Crystal  Symmetry  System  Method  Remark  Calculated band-gap energy [eV]  measured
molybdenum nickel silicide MoNiSi  Pnma  (100) facet, 11.9 Å thin film  HSE06  -  0.00  -
beta-TaNO  P21/c  (100) surface, 4.9 Å film  HSE06  -  2.16  bulk TaNO (P21/c): band gap 2.4 eV
Fe$_4$Pt intermetallic  I4/m  -  HISS  -  0.00  -
Cs$_2$CoS$_2$F  P$\bar{3}$m1  -  GW (G₀W₀@PBEsol)  -  1.39  -
MgB$_2$C$_2$ (001)  Pnnm  6.9 Å thin film  PBEsol+D3(BJ)  -  1.22  -
PtAg4Cu3  Pmmm  -  r2SCAN  -  0.00  -
V$_7$Co intermetallic  I4/mmm  (100) facet, 8.2 Å thin film  HSE06  -  0.00  -
MgSnGe$_2$O$_6$  R3  2D sheet, 1L  r2SCAN+rVV10  -  4.06  -
Ba$_2$Pb$_6$Se$_5$S$_3$  I4/mmm  -  HSE06  -  1.41  -
SrGeF  -  (11$\bar{2}$0) thin film, thickness: approx. 8 Å, indexing: ordered cell, substitution: Pb for outermost Ge  PBEsol  -  0.33  -
Te$_2$Se  P6$_3$mc  2D sheet, 2 ML  HISS+SOC  -  0.43  -
CoAl$_3$ intermetallic  P4$_2$/mnm  (100) facet, 9.3 Å thin film  HSE06  -  0.00  -
BeCdSn4Zn2Te8  P-1  -  PBEsol  -  0.00  -
calcium iron nickel arsenide CaFeNiAs$_2$  I$\bar{4}$m2  (100) facet, 6.0 Å thin film  HSEsol  not the ground state  0.00  -
BaGe$_7$As$_6$P$_6$  P$\bar{1}$  -  revPBE0  -  2.06  -
ordered ZnS$_{0.25}$Se$_{0.75}$ (010)  Cm  7.9 Å thin film  HSE06  -  3.05  -